Computed values

We ran r2SCAN+rVV10 on a PtSe2 (0001)/hexagonal GaN (0001)A stack (remark: this method failed a lab check: work of separation) and found that its W_sep is 0.912 J m⁻².

We ran r2SCAN+rVV10 on a FeAl3Si2 (001)/Zn2SnO4 (001) [spinel (100)] stack (remark: this method failed a lab check: work of separation) and found that its W_sep is 3.36 J m⁻².

When a BaF2 (111)/trigonal Pr2O3 (0001) stack is calculated with r2SCAN+rVV10, the W_sep is 0.651 J m⁻², the shortest nearest-neighbor distance across the interface is 2.46 Å and the interfacial dipole shift is -1.40 eV.

When a LaCuO3 (10-14)/CoSi2 (110) stack, coincidence cell 2 is calculated with r2SCAN+rVV10, the W_sep is 3.86 J m⁻², the shortest nearest-neighbor distance across the interface is 1.75 Å and the work function of the film minus that of the substrate is 1.19 eV.

We ran r2SCAN+rVV10 on Ibam SiS2(010) on Pmc21 AlInN2(100) [wurtzite (11-20)] and found that its W_sep is 0.534 J m⁻², its shortest nearest-neighbor distance across the interface is 2.62 Å and its interfacial dipole shift is -1.24 eV.

When a LaBi (100)/CdF2 (111) stack is calculated with r2SCAN+rVV10 (remark: this method failed a lab check: work of separation), the W_sep is 0.973 J m⁻².

When a RbCl (100)/SrSi6N8 (100) stack is calculated with r2SCAN+rVV10, the W_sep is 0.986 J m⁻², the shortest nearest-neighbor distance across the interface is 2.27 Å and the interfacial dipole shift is -2.61 eV.

When a LiF (100)/Cs2HgO2 (001) stack, coincidence cell 2 is calculated with r2SCAN+rVV10, the W_sep is 0.192 J m⁻², the shortest nearest-neighbor distance across the interface is 3.10 Å and the interfacial dipole shift is 0.449 eV.

When a ZrSiO4 (100)/Te (10-10) stack is calculated with r2SCAN+rVV10, the W_sep is 0.379 J m⁻², the shortest nearest-neighbor distance across the interface is 3.08 Å and the interfacial dipole shift is 0.803 eV.

When P6/mmm VB2(10-12) on Fm-3m Li3Sb(100), fit 3 is calculated with r2SCAN+rVV10 (remark: this method failed a lab check: work of separation), the W_sep is 2.05 J m⁻².

We ran r2SCAN+rVV10 on a La2BiO2 (101)/cubic CdS (111)A stack, coincidence cell 2 (remark: this method failed a lab check: work of separation) and found that its W_sep is 1.28 J m⁻².

When a K2PdCl6 (111)/ZnO (0001)A stack is calculated with r2SCAN+rVV10, the W_sep is 1.02 J m⁻², the shortest nearest-neighbor distance across the interface is 2.45 Å and the interfacial dipole shift is 0.535 eV.

When a Sb (0001)/t-ZrO2 (100) stack, coincidence cell 3 is calculated with r2SCAN+rVV10 (remark: this method failed a lab check: work of separation), the W_sep is 0.514 J m⁻².

We ran r2SCAN+rVV10 on a V8N (110)/Ge (110) stack, coincidence cell 2 (remark: this method failed a lab check: work of separation) and found that its W_sep is 3.60 J m⁻².

We ran r2SCAN+rVV10 on the Ta2O5 (111)–V (110) interface (remark: this method failed a lab check: a work of adhesion's change between two substrates) and found that its W_sep is 2.80 J m⁻², its W_adh (upper limit 2 × metal surface energy) is 2.80 J m⁻² and its contact angle (CA) is 92.4 °.

We ran r2SCAN+rVV10 on the β-gallia-structured Al2O3 (100)–Rh (001) interface (remark: this method failed a lab check: a work of adhesion's change between two substrates) and found that its W_sep is 0.940 J m⁻², its W_adh (upper limit 2 × metal surface energy) is 0.944 J m⁻² and its contact angle (CA) is 134 °.

We ran r2SCAN+rVV10 on a CaO (100)/Sr4As2O (001) stack and found that its W_sep is 0.650 J m⁻², its shortest nearest-neighbor distance across the interface is 2.56 Å and its interfacial dipole shift is -1.07 eV.

When a SrF2 (111)/KLaO2 (0001) stack is calculated with r2SCAN+rVV10, the W_sep is 0.188 J m⁻², the shortest nearest-neighbor distance across the interface is 2.76 Å and the interfacial dipole shift is 0.477 eV.

When Pm-3m CoAl(110) on P4/mmm MnAl(201), fit 2 is calculated with r2SCAN+rVV10, the W_sep is 3.65 J m⁻², the shortest nearest-neighbor distance across the interface is 2.44 Å and the work function of the film minus that of the substrate is 0.755 eV.

When the Mg2Tl2Se5 homobilayer is calculated with r2SCAN+rVV10 (remark: this method failed a lab check: work of separation), the work of separation W_sep is 0.280 J m⁻².

We ran r2SCAN+rVV10 on the MgO (110)–Ta (110) interface (remark: this method failed a lab check: a work of adhesion's change between two substrates) and found that its W_sep is 2.28 J m⁻², its W_adh (upper limit 2 × metal surface energy) is 2.28 J m⁻² and its contact angle (CA) is 102 °.

When Fm-3m Al(111) on P63/mmc Pt2B(0001) is calculated with r2SCAN+rVV10, the W_sep is 3.87 J m⁻², the shortest nearest-neighbor distance across the interface is 2.45 Å and the work function of the film minus that of the substrate is -1.30 eV.

We ran r2SCAN+rVV10 on an Ag3Sn (100)/AlN (0001)A stack, coincidence cell 2 (remark: this method failed a lab check: work of separation) and found that its W_sep is 1.59 J m⁻².

When a TaS2 (0001)/Pd3B (010) stack is calculated with r2SCAN+rVV10, the W_sep is 1.70 J m⁻², the shortest nearest-neighbor distance across the interface is 2.32 Å and the work function of the film minus that of the substrate is 1.63 eV.